Computed values

| Compound | Symmetry | Case | Theory | Remark | Result |
|---|---|---|---|---|---|
| ZrO₂:Ge (Pca2₁, Ge on 6.25% of cation sites) | - | (001) film at -2% biaxial strain, one quasi-random Zr30Ge2O64 cell | PBEsol | not checked against measurements | average low-frequency dielectric constant at constant strain 25.5; static dielectric constant normal to the film at fixed strain 29.8; average high-frequency dielectric constant ε_∞ 5.48; static dielectric constant along the long a axis at fixed strain 20.5; static dielectric constant along b at fixed strain 26.3; static dielectric constant parallel to the polarization axis c at constant strain 29.8 |
| aqueous Ge-Si oxidation by CH3CO3H (SiGe cluster model: Ge(GeH₃)₂(OH)-SiH₃) | - | 3 further explicit waters, etchant at 1 mol/L, multistep oxidation | ωB97M-V/SMD//B3LYP-D4 | this method missed its lab check; the vibrations don't confirm a saddle; ωB97M-V's barriers for Ge and SiGe are far above those from measured etch rates | gas-phase electronic component of the free-energy barrier at 25 °C -0.8 kJ/mol; continuum solvation contribution to ΔG‡ at 25 °C 7.7 kJ/mol; ZPE contribution to ΔG‡ at 25 °C 6.5 kJ/mol; thermal enthalpy contribution to the Gibbs free energy of activation at 25 °C -2.4 kJ/mol; entropic contribution (−TΔS‡) to the Gibbs free energy of activation at 25 °C 61.3 kJ/mol |
| MnP-type PdSi | - | (001) top surface, current along [010], single crystal with fully diffuse surfaces | r2SCAN + a Boltzmann size-effect model | not checked against measurements; its bulk resistivity comes from a calculation that missed its lab check | resistivity of a 5 nm wide square wire at 295 K 48.1 μΩ-cm; resistivity of a 10 nm wide square wire at 295 K 32.4 μΩ-cm; resistivity of a 20 nm wide square wire at 295 K 24.4 μΩ-cm |
| wurtzite GaN | P6₃mc | As_Ga defect, charge +1, spin 1/2, about C3v symmetry, nucleus: As with 4 N at 1.91 to 2.16 Å, part of the defect, 2.16 Å from the atom with the most spin | PBEsol on HSE06 geometries | this charge is never the stable one | quadrupole coupling constant e²qQ/h of ⁷⁵As -15.7 MHz; Voronoi atomic spin population ρ 0.186 electrons |
| (0001) surface of fluorinated α-Al₂O₃, 15.3 F atoms/nm² | - | reaction AlI2* + F* + SiI4(g) → AlI3* + SiFI3(g) at a top Al atom (originally bonded to 3 O and 3 F), 1.37 nm² cell | ωB97M-V//r2SCAN+rVV10 | not checked against measurements | reaction energy of the ligand's uptake 0.34 eV |
| YCoIn₅ | P4/mmm | r2SCAN structure | PBEsol | - | average Fermi velocity 7.15 ×10⁵ m/s |
| wurtzite AlN | P63mc | interstitial Si, charge +4 | r2SCAN | - | minimum silicon–nitrogen separation r_min 1.68 angstrom; 2nd to 3rd shortest Si–N interatomic distance 1.79 angstrom; Si–N distance (4th nearest N atom) 1.87 angstrom; minimum silicon–aluminum separation r_min 2.34 angstrom |
| one Zr atom on free-standing monolayer h-BN with a divacancy | - | at the transition state for passing through | r2SCAN+rVV10 | an electronic state is unsure | out-of-plane distance from the center plane of the sheet 0.00 angstrom; atoms-in-molecules (AIM) charge on Zr 1.73 e; Hirshfeld spin moment of Zr 1.13 μB; total spin moment M_tot 0 μB; closest Zr–N distance 1.99 angstrom; closest Zr–B distance 2.31 angstrom |
| amorphous indium gallium zinc oxide with an atomic ratio of In:Ga:Zn = 1:3:6 | - | Ga atom (bonded to 4 O; 3.98 Å from the defect) at an O vacancy holding one H (charge +1; as H on metal; the missing O was bonded to 1 Ga and 3 Zn; nearest metals Zn at 1.7 Å, Zn at 1.9 Å, Zn at 2.2 Å, Ga at 2.9 Å and Zn at 2.9 Å) | LAK on r2SCAN geometries | such values missed their lab check; a learned potential made the glass | ⁷¹Ga quadrupolar coupling constant C_Q -18.0 MHz |
| reaction CClI(g) + e⁻ → CCl⁻(g) + I(g) | - | - | CCSD(T)//ωB97X-D3(BJ) | not checked against measurements | E_th (thermochemical, 0 K) 0.74 eV |
| amorphous indium gallium zinc oxide with an atomic ratio of In:Ga:Zn = 2:1:3 | - | O atom (bonded to 1 In and 3 Zn; 3.06 Å from the defect) at interstitial H (charge -1; as a hydroxyl; nearest metals Zn at 2.3 Å, Zn at 2.4 Å, Zn at 2.5 Å, In at 2.5 Å and Zn at 2.7 Å) | HSE06 on r2SCAN geometries | such values missed their lab check; a learned potential made the glass; it may ionize in a larger cell; metals trap two of the electrons, and in HSE06 such forms are almost never as stable as charge +1; includes a lasting rearrangement of the glass; the sign means little, as η is near 1 | C_Q(¹⁷O) 1.57 MHz |
| an extra Bi atom in hydrogenated amorphous silicon carbonitride (SiCN:H) with 39% H | - | charge +1, Fermi level at mid-gap, mean over cells' lowest sites | PBEsol on r2SCAN geometries | not checked against measurements; the glass is a bond-switching model; the glass settled further in some cells | E_sol (ref. bulk Bi) 2.54 eV; solution energy referenced to the isolated Bi atom -0.36 eV |
| gaseous GaH3(CO) | - | name: carbonyltrihydridogallium | ωB97X-D3(BJ) | - | zero-point energy 0.742 eV; harmonic frequency of the softest vibrational mode 159 1/cm; highest harmonic frequency 2287 1/cm |
| gaseous N2O⁺ | - | doublet, cation of: nitrous oxide | ωB97X-D3(BJ) | - | N-N internuclear distance 1.129 angstrom; N–O bond length 1.188 angstrom; N-N-O angle 180 degrees |
| HfAl | Cmcm | Al on Hf's site paired with one Hf vacancy | RPBE | the same calculation in r2SCAN missed its lab check on diffusion in compounds; its lowest form is Al vacancy plus 2 × Al on Hf's site | effective E_f of the defect in stoichiometric material at 300 °C 3.62 eV |
| titanium–rubidium neutral-atom pair in isolation | - | lowest electronic state found, spin-unrestricted | scalar-relativistic LDA | unlike r2SCAN's | net number of unpaired spins at a separation of 0.8 Å 1 |
| CH₃CC/W(110) adsorption system | - | - | rev-vdW-DF2 | - | minimum adsorbate–surface C–W distance 2.01 angstrom; longest intra-adsorbate C-C bond length 1.52 angstrom; C–H bond length in the adsorbate 1.10 angstrom |
| Si(110), with one H on each top Si atom versus amorphous SiO2 with 4.1 OH per nm² | - | initial uptake of methylsilane with no inhibitor, precursor at 10 Pa | transition-state theory on r2SCAN+rVV10 (no better than guessing on published processes) | this method missed its lab check on sticking probabilities; first steps on ideal surfaces, not a film's selectivity; one patch of a glass that a learned potential made; the slab has a lower form; this approach missed its lab check on selectivity; uptake on H-terminated Si(110) may be too low | log10 of the uptake rate on H-terminated Si(110) over that on SiO2 (400 °C) -8.5; log10 of the uptake rate on H-terminated Si(110) over that on SiO2 (500 °C) -7.2; log10 of the uptake rate on H-terminated Si(110) over that on SiO2 (600 °C) -6.2 |
| Ca-substituted Ruddlesden-Popper Sr₄Ti₃O₁₀ (4 Ca on Sr sites per 2 f.u.) | - | lowest arrangement found, stress-free, space group Aea2, the ideal Ruddlesden-Popper cell's axes a ≤ b, single domain at 0 K and fixed strain | r2SCAN+rVV10 with PBEsol's Born charges and ε∞ | this method missed its lab check; the Ruddlesden-Popper cell can't hold tilts that may lower it; seems to include a switch that may be irreversible; the cell is polar, so this may be a frozen ferroelectric's response | b-axis relative permittivity between −1 and +1 MV/cm 193; electric-field-induced polarisation at 1 MV/cm along the stiffer of +b and −b 8.92 μC cm⁻²; energy-storage density W at E = 1 MV/cm (E ∥ b, stiffer polarity) 3.95 J/cm³; induced polarization along b at 1 MV/cm for the field polarity with the larger response 25.11 μC cm⁻²; energy-storage density W at E = 1 MV/cm (E ∥ b, softer polarity) 3.91 J/cm³ |
| clean Cu(100) single-crystal surface | - | ordered monolayer of the thiol C18H38S (R-SH → RS* + ½ H2, R = octadecyl), 5.26 molecules per nm², 2 per cell | rev-vdW-DF2 | not checked against measurements | work function of the surface without the monolayer 4.83 eV |
| CH₃C(O)₂CHC(CH₃)O(ad) → acac(ad) + O(ad) on molybdenum (111) | - | acac: acetylacetonate | harmonic transition-state theory on RPBE//rev-vdW-DF2 | - | log₁₀ of the forward rate constant k_f (s⁻¹) at 200 °C 6.5; log₁₀ of the forward rate constant k_f (s⁻¹) at 300 °C 7.7; log₁₀ of the forward rate constant k_f (s⁻¹) at 400 °C 8.6; log10 of the reverse rate constant in s⁻¹ at 300 °C, per site at unit coverages 1.3 |
| Ru/o-Hf₀.₅Zr₀.₅O₂/Ru stack in short circuit ((111)-oriented Pca2_1 film, (0001)-oriented metal) | - | 6 cation planes thick, ordered alloy, hcp Ru strained to fit the film, abrupt single-domain model, polarization counted from cubic fluorite, with 1/2 N added for each outermost cation at its top interface, polarized away from the top interface | RPBE on r2SCAN+rVV10 geometries | not checked against measurements | change in conduction band offset at the top electrode relative to the stoichiometric interface 0.27 eV |
| amorphous WO₃ with 4.1 OH/nm² (model of the native oxide on W) | - | bis(ethylcyclopentadienyl)ruthenium adsorbed on a full inhibitor layer of butylphosphonic acid (bound by BuPO3H2 + OH* → PC4H10O3* + H2O; 1.4 per nm²), less one molecule per cell,, 1.46 nm² cell | transition-state theory on HSE06-D3(BJ)//r2SCAN+rVV10 | not checked against measurements; one patch of a glass that a learned potential made; with estimated vibrations | Arrhenius E_des for intact molecular desorption at 250 °C 1.38 eV; log10(k_des/s⁻¹) for molecular desorption at 150 °C 1.8; log10(k_des/s⁻¹) for molecular desorption at 250 °C 5.0; log10(k_des/s⁻¹) for molecular desorption at 350 °C 7.1 |
| amorphous indium gallium oxide with an atomic In:Ga ratio of 3:1 | - | Ga atom (bonded to 5 O at 1.85 to 2.09 Å), defect-free, quenched sample 3 | r2SCAN | such values missed their lab check; a learned potential made the glass | ⁷¹Ga quadrupolar coupling constant C_Q -27.6 MHz; quadrupolar asymmetry parameter η_Q 0.39 |